According to PBEsol, a neutral Zr-on-Nb antisite (ZrNb) in Zr₄NbN₄ in I4/m (36-atom simulation cell) has a N(E) within ~0.4 eV of E_F of 0.365 states/eV per atom.
According to HISS+SOC, a 2D sheet of TlGeF₂Br in P2₁/m (3L) (remark: doubtful: the cell may not be fully relaxed) has a calculated electronic band gap of 3.71 eV.
At the MACE-MPA-0 (machine-learned potential) level, Y₅RuAg₄ in P4/mmm shows a C44 of 36.25 GPa, an isotropic Poisson ratio (VRH) of 0.300, a longitudinal acoustic velocity (polycrystalline average) of 4.021 km/s, an aggregate shear-wave velocity V_S of 2.150 km/s and a Θ_D (elastic) of 249.9 K.
At the r2SCAN level, a neutral Br vacancy in Ca3SbBr3 in Pm-3m (28-atom cell, from the pure elements) shows a formation enthalpy of 4.52 eV.